Simulation summary

Compound & Space group & Functional & Result \\
\hline
Ag5 At1 F4 & C2/m & r2SCAN & minimum Ag–F interatomic distance 2.19 angstrom; minimum Ag–At interatomic distance 2.97 angstrom \\
Al6 Cr1 Li1 & P4/mmm & r2SCAN & minimum Cr–Al interatomic distance 2.76 angstrom; nearest-neighbour spacing d(Al–Al) 2.77 angstrom; minimum Li–Al interatomic distance 2.79 angstrom \\
Cs1 F6 Na1 W1 & P-31c & r2SCAN+U & minimum W–F interatomic distance 1.98 angstrom; minimum Na–F interatomic distance 2.32 angstrom; minimum Cs–F interatomic distance 2.99 angstrom \\
Ca1 Ga1 Pd4 Zn2 & R-3m & r2SCAN & minimum Pd–Ga interatomic distance 2.44 angstrom; minimum Pd–Zn interatomic distance 2.55 angstrom; minimum Ca–Pd interatomic distance 3.00 angstrom \\
C1 Mn2 P1 Y1 & Cmcm & r2SCAN & minimum Mn–C interatomic distance 1.87 angstrom; minimum Mn–P interatomic distance 2.39 angstrom; minimum Y–C interatomic distance 2.57 angstrom \\
Ag1 Au1 In1 & P4/nmm & r2SCAN & minimum Ag–In interatomic distance 2.88 angstrom; minimum Au–In interatomic distance 2.88 angstrom \\
O8 Re2 Yb1 & P-3m1 & r2SCAN+rVV10 & minimum Re–O interatomic distance 1.71 angstrom; minimum Yb–O interatomic distance 2.27 angstrom \\
Ge4 La1 Ni9 & I4/mcm & r2SCAN & minimum Ni–Ge interatomic distance 2.37 angstrom; nearest-neighbour spacing d(Ni–Ni) 2.39 angstrom; minimum La–Ni interatomic distance 3.24 angstrom \\
Ir1 Mn1 Rh2 & I-4m2 & r2SCAN & minimum Mn–Rh interatomic distance 2.69 angstrom; minimum Rh–Ir interatomic distance 2.69 angstrom \\
Br2 Cl2 Ni1 Rb2 & Cmmm & r2SCAN+U+rVV10 & minimum Ni–Cl interatomic distance 2.31 angstrom; minimum Ni–Br interatomic distance 2.45 angstrom; minimum Rb–Cl interatomic distance 3.31 angstrom \\
Cr1 Ni1 P2 & P6₃/mmc & r2SCAN & minimum Ni–P interatomic distance 2.30 angstrom; minimum Cr–P interatomic distance 2.35 angstrom \\
Co2 Fe3 Rh1 & P4/mmm & r2SCAN & minimum Fe–Co interatomic distance 2.46 angstrom; minimum Fe–Rh interatomic distance 2.58 angstrom \\
Ce1 Fe2 H6 & P6/mmm & r2SCAN & minimum Fe–H interatomic distance 1.70 angstrom; minimum Ce–H interatomic distance 2.48 angstrom \\
Ag2Zn2Sn & P4/mbm & r2SCAN & nearest-neighbour spacing d(Zn–Zn) 2.67 angstrom; minimum Ag–Zn interatomic distance 2.72 angstrom; nearest-neighbour spacing d(Sn–Sn) 2.91 angstrom \\
ordered Cr₂Ga₀.₅Al₀.₅ & P4/mmm & r2SCAN & nearest-neighbour spacing d(Cr–Cr) 2.52 angstrom; minimum Cr–Al interatomic distance 2.63 angstrom; minimum Cr–Ga interatomic distance 2.63 angstrom \\
Cd4 Ce6 Pd13 & Im-3m & r2SCAN & minimum Pd–Cd interatomic distance 2.77 angstrom; minimum Ce–Pd interatomic distance 2.92 angstrom \\
As3 Sc8 Si1 Te4 & R-3m & r2SCAN & minimum Sc–Si interatomic distance 2.68 angstrom; minimum Sc–As interatomic distance 2.71 angstrom; minimum Sc–Te interatomic distance 2.97 angstrom \\
Cd2 Na3 O6 U1 & C2/m & r2SCAN+U & minimum U–O interatomic distance 2.17 angstrom; minimum Cd–O interatomic distance 2.34 angstrom; minimum Na–O interatomic distance 2.40 angstrom \\
Pd5 Pt6 V1 & Cmmm & r2SCAN & minimum Pd–Pt interatomic distance 2.67 angstrom; minimum V–Pt interatomic distance 2.68 angstrom; nearest-neighbour spacing d(Pd–Pd) 2.74 angstrom \\
C₉H₆N₂O₃ & P2₁/c & r2SCAN+rVV10 & minimum C–H interatomic distance 1.08 angstrom; minimum O–N interatomic distance 1.22 angstrom; nearest-neighbour spacing d(C–C) 1.37 angstrom \\
Ca3 I1 Na3 O8 & R-3m & r2SCAN & minimum I–O interatomic distance 1.90 angstrom; minimum Ca–O interatomic distance 2.26 angstrom; minimum Na–O interatomic distance 2.43 angstrom \\
K1 O6 Sb1 U1 & Ima2 & r2SCAN & minimum Sb–O interatomic distance 1.98 angstrom; minimum U–O interatomic distance 2.06 angstrom; minimum K–O interatomic distance 2.74 angstrom \\
Bi3 Mn1 Se6 & P2₁/m & r2SCAN+rVV10 & minimum Mn–Se interatomic distance 2.48 angstrom; minimum Bi–Se interatomic distance 2.74 angstrom \\
Ba2 Ca1 Te3 & Fddd & r2SCAN+rVV10 & minimum Ca–Te interatomic distance 3.25 angstrom; minimum Ba–Te interatomic distance 3.41 angstrom \\
Cs3 O3 Sc1 & P2₁/c & r2SCAN+rVV10 & minimum Sc–O interatomic distance 1.95 angstrom; minimum Cs–O interatomic distance 2.85 angstrom \\
N3 S3 Sc4 Ti2 & C2/c & r2SCAN & minimum Ti–N interatomic distance 2.15 angstrom; minimum Sc–N interatomic distance 2.24 angstrom; minimum Ti–S interatomic distance 2.56 angstrom \\
In2 Ru1 Zr6 & P-62m & r2SCAN & minimum Zr–Ru interatomic distance 2.66 angstrom; minimum Zr–In interatomic distance 3.05 angstrom \\
Ag1 F6 Hg1 Rb2 & Fm-3m & r2SCAN & minimum Ag–F interatomic distance 2.20 angstrom; minimum Hg–F interatomic distance 2.25 angstrom; minimum Rb–F interatomic distance 3.14 angstrom \\
In1 Pt4 Rh4 & I4/mmm & r2SCAN & nearest-neighbour spacing d(Rh–Rh) 2.74 angstrom; minimum Pt–In interatomic distance 2.75 angstrom; minimum Rh–Pt interatomic distance 2.75 angstrom \\
Ge4 Lu1 Zr1 & Amm2 & r2SCAN & nearest-neighbour spacing d(Ge–Ge) 2.53 angstrom; minimum Zr–Ge interatomic distance 2.81 angstrom; minimum Lu–Ge interatomic distance 2.85 angstrom \\
Ir1 S6 V2 & P-1 & r2SCAN+rVV10 & minimum V–S interatomic distance 2.19 angstrom; minimum Ir–S interatomic distance 2.35 angstrom \\
BaPtAu11 & C2/m & r2SCAN & nearest-neighbour spacing d(Au–Au) 2.73 angstrom; minimum Pt–Au interatomic distance 2.80 angstrom; minimum Ba–Au interatomic distance 3.32 angstrom \\